Computed values

Calculations on the TiC/AlN/GaN structure under −1% strain with a 13-monolayer AlN barrier and In in channel plane 2 with LDA (remark: planes in order from the GaN) yield a sheet concentration N<sub>s</sub> of 21.2 10¹²/cm², an average potential barrier height of 2.33 eV, a minimum rumpling of a nitride plane of 0.56 Å, a depth of the channel electron gas of 3.46 Å and an intersubband energy separation ΔE of 0.947 eV.